Computed values

1. HfTaSSe<sub>3</sub> (P3m1), bromine substituting for sulfur, 1-in-4 replacement: optB88-vdW (remark: doubtful: the average over energy may be far from the value at the Fermi level itself, and can even change the other way) D(E) averaged from about 0.4 eV below to about 0.4 eV above E<sub>F</sub> 0.319 states/eV per atom
2. ordered Hf<sub>0.75</sub>Ti<sub>0.25</sub>N (P4/mmm), carbon substituting for nitrogen (next to 2 Hf and 4 Ti), 1-in-16 replacement: HSEsol D(E) averaged from about 0.4 eV below to about 0.4 eV above E<sub>F</sub> 0.268 states/eV per atom
3. ZrFe4Al8 (I4/mmm), neutral Al vacancy (14-fold site), 26-atom cell: hybrid DFT (HSE06) D(E) averaged from about 0.4 eV below to about 0.4 eV above E<sub>F</sub> 0.338 states/eV per atom, electron spin polarization in an energy window around E<sub>F</sub> -19.57 %, net spin magnetic moment per cell 17.43 Bohr magnetons, maximum atom-resolved spin moment 2.632 Bohr magnetons
4. A15 V3Au (Pm-3n), Li substituting for Au, 1 in 8: HISS D(E) averaged from about 0.4 eV below to about 0.4 eV above E<sub>F</sub> 0.608 states/eV per atom
5. Ca<sub>2</sub>RhIn<sub>3</sub> intermetallic (R-3m), titanium substituting for calcium, 1-in-8 replacement: DFT (r2SCAN) (remark: doubtful) D(E) averaged from about 0.4 eV below to about 0.4 eV above E<sub>F</sub> 0.548 states/eV per atom, net spin magnetic moment per cell 1.669 Bohr magnetons, maximum atom-resolved spin moment 1.754 Bohr magnetons
6. hafnium tungsten silicide HfWSi (Pnma), zirconium substituting for hafnium, 1-in-8 replacement: DFT-PBEsol D(E) averaged from about 0.4 eV below to about 0.4 eV above E<sub>F</sub> 0.398 states/eV per atom
7. B20 PtAl, silicon substituting for platinum, 3.12% Si doping: r2SCAN+SOC D(E) averaged from about 0.4 eV below to about 0.4 eV above E<sub>F</sub> 0.152 states/eV per atom
8. Ba<sub>3</sub>Sr<sub>3</sub>Ca<sub>8</sub> intermetallic (P-1), neutral strontium monovacancy (next to 4 Ba, 6 Ca and 2 Sr), 28-site supercell: DFT-PBEsol D(E) averaged from about 0.4 eV below to about 0.4 eV above E<sub>F</sub> 1.401 states/eV per atom
9. SrIr<sub>4</sub>Zn<sub>8</sub> intermetallic (C2/m), neutral interstitial nitrogen atom, 26-site supercell: MS-PBEl D(E) averaged from about 0.4 eV below to about 0.4 eV above E<sub>F</sub> 0.414 states/eV per atom
10. zirconium ruthenium telluride Zr<sub>6</sub>RuTe<sub>2</sub> (P31m), neutral ruthenium-on-zirconium antisite (14-fold site), 27-site supercell: DFT-PBEsol D(E) averaged from about 0.4 eV below to about 0.4 eV above E<sub>F</sub> 0.805 states/eV per atom
11. ordered Y<sub>3</sub>LiCu<sub>5</sub>Sn<sub>1.5</sub>Ge<sub>4.5</sub> (P2), pair in the far arrangement: DFT-PBEsol D(E) averaged from about 0.4 eV below to about 0.4 eV above E<sub>F</sub> 0.323 states/eV per atom, energy of the pair relative to the two isolated defects -0.022 eV
12. nickel gallium selenide Ni<sub>5</sub>GaSe<sub>8</sub> (I-4m2): r2SCAN+rVV10 D(E) averaged from about 0.4 eV below to about 0.4 eV above E<sub>F</sub> 0.609 states/eV per atom
13. La<sub>3</sub>Pd<sub>2</sub>CuAl<sub>3</sub> intermetallic (P31m), gadolinium substituting for lanthanum, 1-in-9 replacement: DFT (r2SCAN) D(E) averaged from about 0.4 eV below to about 0.4 eV above E<sub>F</sub> 0.497 states/eV per atom, electron spin polarization in an energy window around E<sub>F</sub> 0.50 %, net spin magnetic moment per cell 7.21 Bohr magnetons, maximum atom-resolved spin moment 6.864 Bohr magnetons
14. Pd2Cu3Ga8 (Cmmm), Si substituting for Ga (next to 4 Cu, 4 Ga and 2 Pd), 1 in 16: SOGGA D(E) averaged from about 0.4 eV below to about 0.4 eV above E<sub>F</sub> 0.312 states/eV per atom
15. ordered Hf<sub>0.25</sub>Ti<sub>1.75</sub>N (Imm2): mBEEF D(E) averaged from about 0.4 eV below to about 0.4 eV above E<sub>F</sub> 0.475 states/eV per atom
16. MnAu<sub>2</sub> intermetallic (Pnma), molybdenum substituting for manganese, 1-in-8 replacement: HISS D(E) averaged from about 0.4 eV below to about 0.4 eV above E<sub>F</sub> 0.271 states/eV per atom, electron spin polarization in an energy window around E<sub>F</sub> 5.73 %, net spin magnetic moment per cell 1.372 Bohr magnetons, maximum atom-resolved spin moment 4.568 Bohr magnetons
17. Nb<sub>8</sub>Mo<sub>6</sub>FeNi intermetallic (Fmmm): BEEF-vdW D(E) averaged from about 0.4 eV below to about 0.4 eV above E<sub>F</sub> 0.789 states/eV per atom
18. WMo<sub>11</sub> intermetallic (Immm), neutral molybdenum monovacancy (site 5 of 5), 24-site supercell: HISS D(E) averaged from about 0.4 eV below to about 0.4 eV above E<sub>F</sub> 0.471 states/eV per atom
19. ordered Hf<sub>0.5</sub>Zr<sub>1.5</sub>TaWSi<sub>2</sub> (Pm): TM D(E) averaged from about 0.4 eV below to about 0.4 eV above E<sub>F</sub> 0.293 states/eV per atom
20. strontium copper iron arsenide Sr<sub>3</sub>Cu<sub>2</sub>Fe<sub>2</sub>As<sub>4</sub> (P-3m1): DFT (r2SCAN) D(E) averaged from about 0.4 eV below to about 0.4 eV above E<sub>F</sub> 0.365 states/eV per atom, electron spin polarization in an energy window around E<sub>F</sub> -23.50 %, maximum atom-resolved spin moment 3.258 Bohr magnetons
21. zirconium gallium nitride Zr<sub>4</sub>GaN<sub>3</sub> (P6<sub>3</sub>/mmc), neutral zirconium monovacancy (3-fold site), 48-site supercell: DFT-PBEsol D(E) averaged from about 0.4 eV below to about 0.4 eV above E<sub>F</sub> 0.316 states/eV per atom
22. Ni<sub>2</sub>AuAgSn<sub>4</sub> intermetallic (C2/m), neutral tin monovacancy (next to 1 Ag, 2 Au and 3 Ni), 32-site supercell: r2SCAN+rVV10 D(E) averaged from about 0.4 eV below to about 0.4 eV above E<sub>F</sub> 0.479 states/eV per atom
23. strontium rhodium tin antimonide Sr<sub>2</sub>Rh<sub>4</sub>Sn<sub>3</sub>Sb (C222), lead substituting for tin (5-fold site), 1-in-9 replacement: DFT (LDA) D(E) averaged from about 0.4 eV below to about 0.4 eV above E<sub>F</sub> 0.584 states/eV per atom
24. ordered PtS<sub>0.4</sub>Se<sub>0.6</sub>Te (P3m1), neutral selenium monovacancy (site 2 of 3), 60-site supercell: r2SCAN+SOC D(E) averaged from about 0.4 eV below to about 0.4 eV above E<sub>F</sub> 0.306 states/eV per atom